DFT results

| Compound | Space group | System | Theory | Result |
|---|---|---|---|---|
| IrRu2W | Cmcm, orthorhombic | - | DFT-r2SCAN | mean Bader basin volume (W) 12.7 Å³; mean Bader basin volume (Ru) 13.8 Å³; mean Bader basin volume (Ir) 16.3 Å³ |
| SnRu5Ti4 | P4/mmm, tetragonal | 99Ru Mössbauer parameters | DFT-r2SCAN | mean isomer shift against Ru metal -0.14 mm/s |
| AgSO3F | C2/m, monoclinic | - | r²SCAN+rVV10 | energy above hull 20 meV/atom; cohesive energy 3.91 eV/atom; density 4.21 g/cm³ |
| Hg2Sb3Br | C2/c | - | r²SCAN+rVV10 | electrons per atom (filled shells, Hg 5d) 9.9; band centre from the valence band top (filled shells, Hg 5d) -6.63 eV; electrons per atom (filled shells, Sb 5s) 1.8; band centre from the valence band top (filled shells, Sb 5s) -8.86 eV; electrons per atom (filled shells, Sb 5p) 3.4; electrons per atom (filled shells, Br 4p) 5.7 |
| U3Ag2Se8 | P-1, triclinic | - | r²SCAN+rVV10 | energy above hull 81 meV/atom; cohesive energy 4.56 eV/atom; density 7.10 g/cm³; formation energy with spin-orbit coupling -1.038 eV/atom |
| Sc2YAs3 | Immm, orthorhombic | - | DFT-r2SCAN | resistivity times mean free path along worst axis 66.7 ×10⁻¹⁶ Ω m² |
| Pd12TiY3 | P4/mmm, tetragonal | - | DFT-r2SCAN | mean Bader basin volume (Y) 13.1 Å³; mean Bader basin volume (Ti) 9.8 Å³; mean Bader basin volume (Pd) 18.0 Å³ |
| MnYF7 | P2_1/c, monoclinic | - | r²SCAN+U shifted to the HSE06 gap | refractive index at 589 nm (at 15° from c) 1.62; refractive index at 589 nm (along b) 1.62; refractive index at 589 nm (at 13° from a) 1.64 |
| OsCuLaSrO6 | P1, triclinic | - | DFT-r2SCAN | formation energy -2.19 eV per atom |
| Mg2AsN3 | Cmc2_1, orthorhombic | - | r²SCAN+SOC | valence spin splitting 0.00 meV; conduction spin splitting 0.00 meV |
| CoMgF4 | I4_1md, tetragonal | - | r²SCAN+U | mean spins with what they induce (Co) 3 μB |
| Al2Pd13 | P-1, triclinic | - | DFT-r2SCAN | mean Bader basin volume (Pd) 16.0 Å³; mean Bader basin volume (Al) 6.5 Å³ |